First-principles data

one absorbed water molecule (undissociated or split into a hydroxyl pair) in amorphous InGaZnO4 at a reduced mass density of 5.53 g/cm³, at a site beside a void where it rests at charge 0 as two hydroxyls, with O bonded to Ga at 1.97 Å, Zn at 2.01 Å, and O bonded to Ga at 1.90 Å, Ga at 1.91 Å, Fermi level at the conduction band minimum, against water vapour by HSE06 (remark: a learned potential made the glass; not checked against measurements, and a related check on crystals missed; without dispersion; one site in one model; includes a lasting rearrangement of the glass) → energy of formation for charge state 0 -0.85 eV
N on O's site in amorphous In-Ga-Zn oxide (In:Ga:Zn = 1:4:1), at an O site originally bonded to Ga at 1.82 Å, Ga at 1.83 Å, Zn at 2.02 Å, Fermi level at the conduction band minimum, against ½N2 and ½O2 by r2SCAN (remark: a learned potential made the glass; not checked against measurements, and a related check on crystals missed; one site in one model; includes a lasting rearrangement of the glass) → energy of formation for charge state +1 5.45 eV
Ti(CH3CH(CH3)O) adsorbed on Al-terminated Al3Ti(110) by RPBE//rev-vdW-DF2 (remark: the same calculation in rev-vdW-DF2 missed its lab check) → ΔEf [Ti(s), CH4(g), H2O(g), H2(g) reference] 1.45 eV
adsorbed P2 on Al-terminated Al3Ta(110) by optB88-vdW//rev-vdW-DF2 (remark: the same calculation in rev-vdW-DF2 missed its lab check) → ΔE_form (ref. PH3(g) and H2(g)) -2.06 eV
Mo(HN(CH3)2)(N(CH3)2)N adsorbed on Mo/N-terminated β-Mo2N(001) by r2SCAN+rVV10//rev-vdW-DF2 (remark: the same calculation in rev-vdW-DF2 missed its lab check) → ΔEf [Mo(s), CH4(g), NH3(g), H2(g) reference] 2.16 eV
TiCp adsorbed on Si-terminated C49-TiSi2(021) (axes a < c < b) by RPBE//rev-vdW-DF2 (remark: the same calculation in rev-vdW-DF2 missed its lab check) → formation energy referenced to solid Ti and gas-phase CH4 and H2 4.14 eV
SiH2Br adsorbed on Si-terminated Mo3Si(110) by RPBE//rev-vdW-DF2 (remark: the same calculation in rev-vdW-DF2 missed its lab check) → E_form (ref. SiH4(g), HBr(g), H2(g)) -1.40 eV
SiN(CH3)2(ads) on HfSi(210) (Si-term., b < c < a) by optB88-vdW//rev-vdW-DF2 (remark: the same calculation in rev-vdW-DF2 missed its lab check) → formation energy relative to CH4(g), NH3(g), SiH4(g) and H2(g) 0.58 eV
an interstitial H2 molecule in amorphous In-Ga-Zn oxide (In:Ga:Zn = 3:2:1), mean over sites beside voids, Fermi level at the conduction band minimum, against H2 gas by HISS (remark: a learned potential made the glass; not checked against measurements) → formation energy of the 0 charge state without dissociation of H2 0.22 eV
C vacancy near the SiO2/4H-SiC(0001) and (000-1) interfaces, 0.6 Å into the 4H-SiC from interface 2, the C face, (000-1), of 4H-SiC against SiO2, at a site bonded to 4 Si, Fermi level at the VBM of 4H-SiC, against graphite by HSE06 (remark: one site in one model; not checked against measurements) → formation energy for a defect charge of 0 4.43 eV, formation energy for a defect charge of -1 7.38 eV, formation energy for a defect charge of -2 10.56 eV
one Cl atom replacing one O atom in amorphous In-Ga oxide (In:Ga atomic ratio 1:1), for EF at the conduction band minimum and ½Cl2 and ½O2 reservoirs, at the oxygen site formerly bound to gallium at 1.85, 1.88 and 2.04 Å by DD-PBE0 (remark: a learned potential made the glass; not checked against measurements; one site in one model) → energy of formation for charge state +1 2.61 eV
N on O's site in amorphous In-Ga-Zn oxide (In:Ga:Zn = 1:3:2), at an O site originally bonded to Ga at 1.87 Å, Ga at 1.87 Å, Ga at 1.88 Å, Fermi level at the conduction band minimum, against ½N2 and ½O2 by DD-PBE0 (remark: a learned potential made the glass; not checked against measurements, and a related check on crystals missed; a single hole may be bound too weakly; one site in one model) → energy of formation for charge state 0 4.51 eV
interstitial F in amorphous In-Ga oxide (In:Ga = 3:1), at a site where it rests at charge -1 as a fluoride ion, with F bonded to In at 2.12 Å, In at 2.21 Å, Fermi level at the conduction band minimum, against ½F2 by HSE06 (relaxed in HSE06) (remark: a learned potential made the glass; not checked against measurements; one site in one model) → energy of formation for charge state -1 -2.76 eV
CH2CH2CH2CHCHCH ring adsorbed on Ru(10-15) by RPBE//rev-vdW-DF2 (remark: the same calculation in rev-vdW-DF2 missed its lab check) → ΔE_form (ref. CH4(g) and H2(g)) 5.44 eV
molecular N2 interstitial defect in amorphous GaZnO (Ga/Zn = 5/1), cavity-adjacent position occupied in the 0 charge state by molecular N2, both N atoms uncoordinated by metal, εF at the CBM, chemical potential taken from N2 gas by HISS (remark: a learned potential made the glass; not checked against measurements; without dispersion; one site in one model) → energy of formation for charge state 0 0.76 eV
Al(CH3CH(CH3)O)Cl adsorbed on Al-terminated γ-TiAl(110) by r2SCAN+rVV10//rev-vdW-DF2 (remark: the same calculation in rev-vdW-DF2 missed its lab check; the slab's lower magnetic state isn't used) → formation energy w.r.t. Al(s) + CH4(g) + H2O(g) + HCl(g) + H2(g) -1.64 eV